DFT results

formula  space group  case  functional  remark  result
MgAg5Hg2  Pbam  hydrogen in an interstitial position  BEEF-vdW  in a cell of 32 atoms  binding energy Eb of one inserted H atom -0.79 eV; relaxation volume of one H interstitial 4.9 Å3
Hg3ZnSe4  I-42m  hydrogen in an interstitial position  r2SCAN+rVV10  -  binding energy Eb of one inserted H atom -1.03 eV; relaxation volume of one H interstitial 21.4 Å3; ΔM_tot of the cell on adding one H atom 0.00 μB
Ti5Bi  Cmmm  hydrogen in an interstitial position  r2SCAN+rVV10  -  binding energy Eb of one inserted H atom 0.78 eV; relaxation volume of one H interstitial 1.5 Å3; ΔM_tot of the cell on adding one H atom 0.11 μB
TaGe  P213  interstitial H  r²SCAN  -  binding energy Eb of one inserted H atom 0.06 eV; relaxation volume of one H interstitial 1.8 Å3; ΔM_tot of the cell on adding one H atom 0.00 μB
Pd2Al  Pnma  hydrogen in an interstitial position  r²SCAN  -  binding energy Eb of one inserted H atom -0.42 eV; relaxation volume of one H interstitial 3.1 Å3; ΔM_tot of the cell on adding one H atom 0.00 μB
Sr2AuGe2  C2/m  hydrogen in an interstitial position  r²SCAN  -  binding energy Eb of one inserted H atom 0.10 eV; relaxation volume of one H interstitial -1.3 Å3; ΔM_tot of the cell on adding one H atom 0.00 μB